| Crystal | System | Theory | Remark | ΔE_pot(t = 56.2 fs) [eV] | ΔE_pot(t = 58.4 fs) [eV] | ΔE_pot(t = 137.7 fs) [eV] | ΔE_pot(t = 256.5 fs) [eV] | ΔE_pot(t = 412.7 fs) [eV] | ΔE_pot(t = 538.1 fs) [eV] |
|---|---|---|---|---|---|---|---|---|---|
| (2×1)-reconstructed silicon (100) surface with one hydrogen atom bonded to each dimer atom | one impact of a neutral 25 eV Kr atom, incident along the surface normal, on a trajectory passing 1.92 Å from the Si atom 1.2 Å below the top and 0.14 Å from the Si atom 2.5 Å below the top, substrate at 0 K, depth measured down from the topmost host atom, negative above it | r²SCAN molecular dynamics | one trajectory, not a mean | 11.13 | 11.42 | 18.36 | 15.20 | 15.14 | 14.24 |